monoclinic HfO<sub>2</sub> (No. 14), complex of an O self-interstitial and a Sn-on-Hf substitution, charge +1, spin 1/2, about C1 symmetry, nucleus: O with 1 O at 1.37 Å and 2 Hf at 2.16 to 2.55 Å, part of the defect and with the most spin
functional: HSE06
¹⁷O principal hyperfine coupling constant (smallest in magnitude): 53.3 MHz
intermediate-magnitude principal value of the ¹⁷O hyperfine tensor: 55.2 MHz
¹⁷O HFC principal value A<sub>ii</sub> (greatest in magnitude): -252 MHz
A<sub>iso</sub>^core(¹⁷O): 88.0 MHz

monoclinic Ga<sub>2</sub>O<sub>3</sub>, complex of a Mg-on-Ga substitution and an Al-on-Ga substitution, charge +1, spin 1, on the Ga site with 6 O at a mean 2.00 Å and the Ga site with 6 O at a mean 2.00 Å, about C1 symmetry, nucleus: O with 2 Ga at 1.86 to 1.87 Å and 1 Al at 1.88 Å, 5.12 Å from the atom with the most spin
functional: HSE06
¹⁷O principal hyperfine coupling constant (smallest in magnitude): -0.23 MHz
intermediate-magnitude principal value of the ¹⁷O hyperfine tensor: -0.26 MHz
¹⁷O HFC principal value A<sub>ii</sub> (greatest in magnitude): -15.1 MHz
A<sub>iso</sub>^core(¹⁷O): 4.06 MHz

HfZrO4 (Pc), W on Hf's site next to a vacancy of O, polar orthorhombic phase, Hf and Zr in alternate (001) planes, charge +1, spin 1/2, on the O site with 2 Hf and 2 Zr at a mean 2.19 Å, about C1 symmetry, nucleus: O with 1 W at 1.94 Å, 1 Hf at 2.19 Å and 1 Zr at 2.21 Å, 1.94 Å from the atom with the most spin
functional: HSE06
¹⁷O principal hyperfine coupling constant (smallest in magnitude): 5.90 MHz
intermediate-magnitude principal value of the ¹⁷O hyperfine tensor: 8.65 MHz
¹⁷O HFC principal value A<sub>ii</sub> (greatest in magnitude): -15.0 MHz
A<sub>iso</sub>^core(¹⁷O): 3.41 MHz